Simulation summary

At the PBEsol ΔSCF on r²SCAN+rVV10 geometries level, a surface Ni atom (bonded to 5 Si, and to I of the adsorbate; 0.3 Å above the adsorbate-free surface's top heavy atom) beside intact adsorbed HI on clean NiSi(010) (Pnma setting, b the shortest axis) (coverage 0.89 per nm²) (remark: its lab check passed, but had no case like this; the thin slab distorts; the surface is metastable, as it has a lower form; its calibration, in a metal, may not carry over; at best metastable, as a reacted form is lower) shows a Ni 2p3/2 binding energy (referenced to the Fermi level, calibrated to one measured line) of 852.74 eV.